First-principles data

ZrCs2Te3O12 (space group R-3m, No. 166) was studied in r2SCAN meta-GGA, where its nearest neighbours (Te–O) equals 1.87 Å, its nearest neighbours (Zr–O) equals 2.08 Å and its nearest neighbours (Cs–O) equals 3.19 Å.
Sr3GaN3 (space group Pnma) was studied in r2SCAN meta-GGA, where its nearest neighbours (Ga–N) equals 1.96 Å and its nearest neighbours (Sr–N) equals 2.50 Å.
BaZrGe3O9 (space group P-6c2) was studied in r2SCAN meta-GGA, where its nearest neighbours (Ge–O) equals 1.73 Å, its nearest neighbours (Zr–O) equals 2.09 Å and its nearest neighbours (Ba–O) equals 2.81 Å.
Within r2SCAN meta-GGA, BeK4F6 (space group Cc, No. 9) is found to have a nearest neighbours (Be–F) of 1.55 Å and a nearest neighbours (K–F) of 2.51 Å.
MgCa4Sr4 (space group I4/mmm, No. 139) was studied in r2SCAN meta-GGA, where its nearest neighbours (Ca–Ca) equals 3.74 Å and its nearest neighbours (Sr–Mg) equals 3.78 Å.
SnFeMn2N (space group P4/mmm, No. 123) was studied in r2SCAN meta-GGA, where its nearest neighbours (Fe–N) equals 1.94 Å, its nearest neighbours (Mn–N) equals 2.06 Å and its nearest neighbours (Mn–Sn) equals 2.83 Å.
Within r2SCAN meta-GGA, Sn6Cu4Zr3 (space group I4/mmm, No. 139) is found to have a nearest neighbours (Cu–Sn) of 2.53 Å, a nearest neighbours (Sn–Sn) of 2.75 Å and a nearest neighbours (Zr–Sn) of 2.99 Å.
ZnCa3O4 (space group Cmmm, No. 65) was studied in r2SCAN meta-GGA, where its nearest neighbours (Zn–O) equals 2.26 Å and its nearest neighbours (Ca–O) equals 2.33 Å.
Within r2SCAN meta-GGA, SnAuRhNi (space group F-43m, No. 216) is found to have a nearest neighbours (Ni–Au) of 2.71 Å, a nearest neighbours (Ni–Sn) of 2.71 Å and a nearest neighbours (Rh–Au) of 2.71 Å.
Within r2SCAN+rVV10, PH2F3 (space group Cmc2_1, No. 36) is found to have a nearest neighbours (P–H) of 1.38 Å and a nearest neighbours (P–F) of 1.56 Å.
Within r2SCAN+rVV10, C16H19BrN2O (space group P-1) is found to have a nearest neighbours (C–H) of 1.08 Å, a nearest neighbours (C–O) of 1.23 Å, a nearest neighbours (C–N) of 1.35 Å, a nearest neighbours (C–C) of 1.37 Å and a nearest neighbours (C–Br) of 1.86 Å.
Within r2SCAN+U+rVV10, CsK2VCl6 (space group R3) is found to have a nearest neighbours (V–Cl) of 2.41 Å, a nearest neighbours (K–Cl) of 3.03 Å and a nearest neighbours (Cs–Cl) of 3.27 Å.
Within r2SCAN meta-GGA, MgK2Si3O8 (space group P1, No. 1) is found to have a nearest neighbours (Si–O) of 1.57 Å, a nearest neighbours (Mg–O) of 1.93 Å and a nearest neighbours (K–O) of 2.63 Å.
Within r2SCAN+rVV10, Bi4SnLa5 (space group I4/m, No. 87) is found to have a nearest neighbours (La–Bi) of 3.30 Å and a nearest neighbours (La–Sn) of 3.30 Å.
Within r2SCAN+rVV10, C4H4BrCsN2O3 (space group P2_1/c, No. 14) is found to have a nearest neighbours (N–H) of 1.03 Å, a nearest neighbours (C–H) of 1.09 Å, a nearest neighbours (C–O) of 1.22 Å, a nearest neighbours (H–Br) of 2.28 Å and a nearest neighbours (Cs–O) of 3.06 Å.
Within r2SCAN meta-GGA, RhZr4Mg (space group P4/mmm, No. 123) is found to have a nearest neighbours (Zr–Rh) of 2.85 Å, a nearest neighbours (Zr–Zr) of 3.12 Å and a nearest neighbours (Mg–Zr) of 3.19 Å.